Task: estimate the r2SCAN+rVV10 result for NiPtBi₄ (space group No. 10).
Answer: states at the Fermi level per eV per atom of its element (Ni 3d) 0.34, states at the Fermi level per eV per atom of its element (Pt 5d) 0.20, states at the Fermi level per eV per atom of its element (Bi 6s) 0.033 and states at the Fermi level per eV per atom of its element (Bi 6p) 0.52

Task: estimate the r2SCAN meta-GGA result for HfTi2Pt9 (space group P4/mmm).
Answer: states at the Fermi level per eV per atom of its element (Hf 5d) 0.085, states at the Fermi level per eV per atom of its element (Ti 3d) 0.53 and states at the Fermi level per eV per atom of its element (Pt 5d) 0.055

Q: What does r2SCAN meta-GGA give for Ca2Pt5Be4 (space group Fmmm)?
A: The states at the Fermi level per eV per atom of its element (Ca 3d) is 0.15 and the states at the Fermi level per eV per atom of its element (Pt 5d) is 0.13.

Q: What does r2SCAN meta-GGA give for Sr₃CaPd (space group No. 12)?
A: The states at the Fermi level per eV per atom of its element (Sr 4d) is 0.65, the states at the Fermi level per eV per atom of its element (Ca 3d) is 0.35 and the states at the Fermi level per eV per atom of its element (Pd 4d) is 0.036.

Task: estimate the r2SCAN meta-GGA result for CaYIr (space group F-43m).
Answer: states at the Fermi level per eV per atom of its element (Ca 3d) 0.081, states at the Fermi level per eV per atom of its element (Y 4d) 0.14 and states at the Fermi level per eV per atom of its element (Ir 5d) 0.014

Q: What does r2SCAN meta-GGA give for In₅Ga₄Bi₂ (space group No. 12)?
A: The states at the Fermi level per eV per atom of its element (In 5s) is 0.12, the states at the Fermi level per eV per atom of its element (In 5p) is 0.20, the states at the Fermi level per eV per atom of its element (Ga 4s) is 0.068, the states at the Fermi level per eV per atom of its element (Ga 4p) is 0.23, the states at the Fermi level per eV per atom of its element (Bi 6s) is 0.031 and the states at the Fermi level per eV per atom of its element (Bi 6p) is 0.41.

Q: What does r2SCAN meta-GGA give for YRuPdGe₂ (space group No. 119)?
A: The states at the Fermi level per eV per atom of its element (Y 4d) is 0.70, the states at the Fermi level per eV per atom of its element (Ru 4d) is 0.79, the states at the Fermi level per eV per atom of its element (Pd 4d) is 0.22, the states at the Fermi level per eV per atom of its element (Ge 4s) is 0.027 and the states at the Fermi level per eV per atom of its element (Ge 4p) is 0.24.

Task: estimate the r2SCAN meta-GGA result for Sr₅Nb₅O₁₆ (space group No. 31).
Answer: states at the Fermi level per eV per atom of its element (Sr 4d) 0.040, states at the Fermi level per eV per atom of its element (Nb 4d) 0.63 and states at the Fermi level per eV per atom of its element (O 2p) 0.033